CaMg5Sb4 (space group P-3m1, no. 164) by PBE0 -> calculated smallest direct gap 2.482 eV
AgAuCa6Sn4 (space group I4/mmm, no. 139) by HSEsol -> density of states within about 0.4 eV of the Fermi level 0.386 states/eV per atom
Pb4S2SeTe (space group P4mm, no. 99), ε_[100] = +4.5%, uniaxial by DFT-PBEsol -> volume 28.9 Å³/atom
CGe5 (space group Imm2, no. 44) by DFT-PBEsol -> density of states within about 0.2 eV of the Fermi level 0.078 states/eV per atom
MoNb4Si (space group Cmmm, no. 65) by HISS -> calculated band gap 0.00 eV
Ca4ClIN2 (space group R-3m, no. 166), -2.4% isotropic strain within the (11-20) plane by SevenNet-l3i5 (machine-learned potential) -> lowest optical phonon at the zone centre (negative if imaginary) 59.80 cm⁻¹
Ga3AlP4 (space group R3m), -0.8% uniaxial strain along [0001] by OFR2 -> calculated smallest direct gap 1.804 eV
CrMo2W (space group F-43m, no. 216), -0.75% isotropic strain within the (001) plane by BEEF-vdW (remark: without LO-TO splitting) -> highest zone-center phonon frequency 262 cm-1